First-principles data

Task: estimate the HSE06 ΔSCF on r2SCAN+rVV10 geometries result for a surface Hf atom (bonded to 4 O and 2 F, and to C of the adsorbate; 1.1 Å below the adsorbate-free surface's top heavy atom) beside intact adsorbed SiMe3(NHSiMe3) on fluorinated monoclinic HfO2(001), with 7.6 bridging F per nm² (coverage 0.95 per nm²) (remark: its lab check passed, but had no case like this; one of several forms of this termination; the surface is metastable, as it has a lower form; less sure, as electrons probably drifted into a level that the hole pulls down; less sure for a transition metal in a compound).
Answer: Hf 4f7/2 chemical shift referenced to the substrate's own Hf 4f7/2 line 0.16 eV